Calculated properties

Q: What does DFT (LDA) give for Nb3SeS (space group Cmcm) (remark: doubtful)?
A: The D(E) averaged from about 0.2 eV below to about 0.2 eV above E$_F$ is 0.493 states/eV per atom.

Task: estimate the r2SCAN+SOC result for TiCoPtCu (space group Pmmm) (at 6 GPa).
Answer: D(E) averaged from about 0.2 eV below to about 0.2 eV above E$_F$ 0.237 states/eV per atom and Fermi-surface average of v$_F$ 3.548 10⁵ m/s

Task: estimate the BEEF-vdW result for orthorhombic Ti$_3$SiB (space group Cmcm).
Answer: D(E) averaged from about 0.2 eV below to about 0.2 eV above E$_F$ 0.738 states/eV per atom

Task: estimate the DFT-PBEsol result for Fe4Ni3 (space group I4/mmm) (remark: doubtful: the average over energy may be far from the value at the Fermi level itself, and can even change the other way).
Answer: D(E) averaged from about 0.2 eV below to about 0.2 eV above E$_F$ 0.916 states/eV per atom

Q: What does OFR2 give for tetragonal W$_3$CoNi$_4$ (space group P4/mmm) (constrained to the Fe$_3$CoNi$_4$ lattice)?
A: The D(E) averaged from about 0.2 eV below to about 0.2 eV above E$_F$ is 0.931 states/eV per atom, the spin polarization around the Fermi energy is -33.05 % and the highest spin moment of any atom is 1.593 μB.

Task: estimate the TASK result for cubic Ru$_3$Si (space group Fm$\bar{3}$m).
Answer: D(E) averaged from about 0.2 eV below to about 0.2 eV above E$_F$ 0.816 states/eV per atom, Fermi-surface average of v$_F$ 2.824 10⁵ m/s, spin polarization around the Fermi energy 34.39 % and highest spin moment of any atom 1.891 μB

Q: What does DFT-PBEsol give for Lu2ZnSi2 (space group Immm)?
A: The D(E) averaged from about 0.2 eV below to about 0.2 eV above E$_F$ is 0.590 states/eV per atom, the G$_H$ is 64.69 GPa, the Hill Young's modulus E$_H$ is 159.1 GPa, the Poisson's ratio (Hill) is 0.230, the v$_L$ (polycrystal) is 4.643 km s⁻¹ and the transverse acoustic velocity v$_T$ in polycrystalline form is 2.750 km s⁻¹.

Task: estimate the DFT (r2SCAN) result for tetragonal Co$_4$Ga$_3$Sn (space group P4/mmm) (uniaxial strain ∥ [100]: +1.5%, transverse dimensions constant).
Answer: D(E) averaged from about 0.2 eV below to about 0.2 eV above E$_F$ 0.597 states/eV per atom, E$_{strained}$ − E$_{unstrained}$ 2.200 meV per atom and uniaxial stress (+ tensile, − compressive) 3.964 GPa